| crystal | case | theory | remark | result |
|---|---|---|---|---|
| Ru_Ni substitutional defect at the Σ11 (113) symmetric [1-10]-tilt grain boundary in fluorite NiSi2 | one impurity atom per 0.72 nm² | r2SCAN meta-GGA | not checked against measurements | segregation energy at the most stable site, relative to a substitutional site in bulk NiSi2 (negative = favorable segregation) -0.10 eV |
| Mn on a Si site at the Si-terminated NiSi2(111)/Ti-terminated TiN(111) coincidence interface | interfacial solute density of one atom per 0.88 nm², 7:12 surface cells in coincidence at 10.9°, TiN side strained by -2.8% and -2.8% | DFT (PBEsol) | not checked against measurements; an idealized interface, with no sites tried inside the TiN; the solute relaxes over 1 Å off that site | segregation energy at the most stable site, relative to a substitutional site in bulk NiSi2 (negative = favorable segregation) -0.11 eV |
| B substituting for Si at the metastable form of the coincidence interface of Si-terminated NiSi2(111) with O-terminated α-quartz SiO2(0001) | substituting for Si on the interface plane, one solute atom per 0.88 nm², matched at 7:4 surface cells, rotated by 19.1°, SiO2 strained by 2.4% and 2.4% | r2SCAN meta-GGA | not checked against measurements; an idealized interface, with no sites tried inside the SiO2; the partner has distorted; the clean interface may be only metastable | E_seg relative to a substitutional site in bulk NiSi2 (negative if bound) -0.49 eV |
| Al substituting for Si at the coincidence interface of Si-terminated NiSi2(111) with Si-terminated 3C-SiC(111) | substituting on the most compressed Si site, one solute atom per 1.13 nm², matched at 9:13 surface cells, rotated by 13.9°, SiC strained by 2.9% and 2.9% | r2SCAN meta-GGA | not checked against measurements; an idealized interface, with no sites tried inside the SiC | E_seg relative to a substitutional site in bulk NiSi2 (negative if bound) 0.53 eV |